DFT results

B1 InAs, +1.6% [110] uniaxial strain / DFT-PBEsol / mass density 6.937 g cm⁻³ / mean nearest-neighbor separation 2.822 Å / minimum first-shell coordination distance d_min of In 2.822 Å / longest In bond length in the first coordination shell 2.837 Å / average transverse strain -0.543 % [lab value: unstrained InAs (sphalerite, F-43m): density = 5.66 g/cm³]
KLaTi2O6 in Amm2, no. 38 / GW (G0W0@PBE) / theoretical E_g^dir 3.605 eV